cadmium beryllium telluride (CdBeTe2) (space group Pca21, orthorhombic), (100) facet
functional: r2SCAN+rVV10
surface energy: 0.50 J/m2

Sr3NTe (space group Cmcm, orthorhombic)
functional: r²SCAN
bulk modulus: 25 GPa